DFT results

## Hf4C2SbP (P-6m2)
PBEsol results
density of states within about 0.2 eV of the Fermi level: 0.433 states/eV per atom
shear modulus (Hill average): 92.60 GPa
Young's modulus (Hill average): 235.2 GPa
elastic constant C11: 254.0 GPa
elastic constant C12: 122.2 GPa
elastic constant C13: 118.0 GPa

## SnSTe (R3̄m), with the lattice vectors of TiSTe
r2SCAN+D3(BJ) results
density of states within about 0.2 eV of the Fermi level: 0.441 states/eV per atom

## Hf3CN2 (I4/mmm)
PBEsol results
density of states within about 0.2 eV of the Fermi level: 0.237 states/eV per atom
shear modulus (Hill average): 196.4 GPa
Young's modulus (Hill average): 477.4 GPa
elastic constant C11: 533.4 GPa
elastic constant C12: 201.1 GPa
elastic constant C13: 112.3 GPa

## NiAg5 (Cmmm), +1.5% biaxial strain in the (001) plane, other dimensions held
r²SCAN results
density of states within about 0.2 eV of the Fermi level: 0.359 states/eV per atom
energy relative to the unstrained cell: 5.064 meV/atom
mean in-plane stress, positive in tension: 3.247 GPa

## CaLaNiCu (Amm2), -4.5% strain along [001], no Poisson relaxation
PBEsol results
density of states within about 0.2 eV of the Fermi level: 0.723 states/eV per atom
mean Fermi velocity: 3.625 10⁵ m/s
energy relative to the unstrained cell: 10.28 meV/atom
uniaxial stress, positive in tension: -3.498 GPa

## CoPt₂Pd (P4/mmm)
HSE06 results
density of states within about 0.2 eV of the Fermi level: 0.414 states/eV per atom
spin polarisation near the Fermi level: -9.80 %
shear modulus (Hill average): 75.33 GPa
Young's modulus (Hill average): 201.2 GPa
elastic constant C11: 359.3 GPa
elastic constant C12: 92.22 GPa

## Pt₄Hg (R3̄m)
r2SCAN+D3(BJ)-ATM results
density of states within about 0.2 eV of the Fermi level: 1.254 states/eV per atom

## CaLu₂AlO (P4/mmm), with the lattice vectors of CaY₂AlO
LAK results
density of states within about 0.2 eV of the Fermi level: 0.526 states/eV per atom

## MoNiAl2 (P4/mmm)
HISS results
density of states within about 0.2 eV of the Fermi level: 0.117 states/eV per atom
Poisson's ratio (Hill average): 0.261
longitudinal speed of sound in a polycrystal: 7.109 km/s
transverse speed of sound in a polycrystal: 4.042 km/s
elastic Debye temperature: 564.6 K

## LaRuRh2B (P4/mmm)
LDA+SOC results
density of states within about 0.2 eV of the Fermi level: 0.783 states/eV per atom

## BaIn₂ (Imma), biaxially strained by -0.75% in the (001) plane
LDA results
density of states within about 0.2 eV of the Fermi level: 0.254 states/eV per atom

## Fe₂Co (P3̄m1), biaxially strained by +3% in the (0001) plane
r²SCAN results
density of states within about 0.2 eV of the Fermi level: 0.384 states/eV per atom
spin polarisation near the Fermi level: -32.62 %
largest spin moment on one atom: 2.997 μB
energy relative to the unstrained cell: 25.89 meV/atom
mean in-plane stress, positive in tension: 11.60 GPa

## Zr2Ti3VO2 (Imm2), -3.6% uniaxial strain along [010]
PBEsol+U results
density of states within about 0.2 eV of the Fermi level: 0.602 states/eV per atom

## Mo₂RuAl (P4mm), with the lattice vectors of Mo₂RuCu
PBEsol results
density of states within about 0.2 eV of the Fermi level: 0.761 states/eV per atom
mean Fermi velocity: 3.361 10⁵ m/s
Drude plasma energy (mean over directions): 4.624 eV
Drude plasma energy (in the basal plane): 4.611 eV
Drude plasma energy (along c): 4.651 eV
resistivity times mean free path, ρλ (mean over directions): 10.23 10⁻¹⁶ Ω m²

## CSiGe₂ (Pmm2)
HISS results
density of states within about 0.2 eV of the Fermi level: 0.179 states/eV per atom
mean Fermi velocity: 11.11 10⁵ m/s

## TiPdGe (P6̄m2)
OFR2 results
density of states within about 0.2 eV of the Fermi level: 0.484 states/eV per atom
mean Fermi velocity: 3.752 10⁵ m/s

## VPt₂Ag (P4/mmm)
HISS results
density of states within about 0.2 eV of the Fermi level: 0.461 states/eV per atom
mean Fermi velocity: 6.828 10⁵ m/s

## Au₃Ge (Pm3̄m)
HSE06 results
density of states within about 0.2 eV of the Fermi level: 0.273 states/eV per atom

## Zr2S2SeTe (P3m1)
BEEF-vdW results
density of states within about 0.2 eV of the Fermi level: 0.275 states/eV per atom

## ZrV₂C₂ (R3̄m)
HSEsol results
density of states within about 0.2 eV of the Fermi level: 0.240 states/eV per atom

## CaNiSn₂Ge (I4mm)
r2SCAN+rVV10 results
density of states within about 0.2 eV of the Fermi level: 0.263 states/eV per atom

## NbAl (P4/nmm)
BLYP results
density of states within about 0.2 eV of the Fermi level: 0.773 states/eV per atom
mean Fermi velocity: 3.543 10⁵ m/s

## ZrGa₂Si (P4/mmm)
HSE06 results
density of states within about 0.2 eV of the Fermi level: 0.386 states/eV per atom
shear modulus (Hill average): 30.67 GPa
Young's modulus (Hill average): 84.14 GPa
elastic constant C11: 154.1 GPa
elastic constant C12: 72.17 GPa
elastic constant C13: 104.0 GPa

## Ru2CoAl4 (R-3m), -1% uniaxial strain along [11-20]
HSE06 results
density of states within about 0.2 eV of the Fermi level: 0.281 states/eV per atom
energy relative to the unstrained cell: 0.964 meV/atom
uniaxial stress, positive in tension: -2.209 GPa

## V3MoRu2 (P4/mmm)
PBEsol results
density of states within about 0.2 eV of the Fermi level: 0.950 states/eV per atom
shear modulus (Hill average): 108.9 GPa
Young's modulus (Hill average): 287.3 GPa
elastic constant C11: 425.8 GPa
elastic constant C12: 191.6 GPa
elastic constant C13: 175.9 GPa

## Pt₂PdGe (Fmmm)
HSE06 results
remark: doubtful: the average over energy may be far from the value at the Fermi level itself, and can even change the other way
density of states within about 0.2 eV of the Fermi level: 0.138 states/eV per atom

## ordered Mg₀.₅Zn₀.₅Rh (Fm3̄m), with the lattice vectors of MgRh₂Si
LDA results
density of states within about 0.2 eV of the Fermi level: 0.732 states/eV per atom
mean Fermi velocity: 5.006 10⁵ m/s

## MoTi₂SiC₄ (P3m1)
r2SCAN+SOC results
density of states within about 0.2 eV of the Fermi level: 0.312 states/eV per atom

## PdAuIn₄ (P4/mmm)
PBEsol results
density of states within about 0.2 eV of the Fermi level: 0.334 states/eV per atom

## Y2AuZnSi2 (P-6m2)
r²SCAN results
density of states within about 0.2 eV of the Fermi level: 0.553 states/eV per atom

## YbPdCu4 (F-43m)
r²SCAN results
remark: doubtful: two programs disagree under PBEsol
density of states within about 0.2 eV of the Fermi level: 1.100 states/eV per atom

## Sc₃PtRh₂Ga₃ (P6̄2m)
LDA (VWN) results
density of states within about 0.2 eV of the Fermi level: 0.696 states/eV per atom